Computed values

Task: estimate the vdW-DF2 result for HBr adsorbed on bare WC(0001), ending in W (coverage 1.14 per nm², intact) (remark: at best metastable, as a reacted form is lower in r2SCAN+rVV10).
Answer: shortest bond from adsorbate Br to surface W 3.02 Å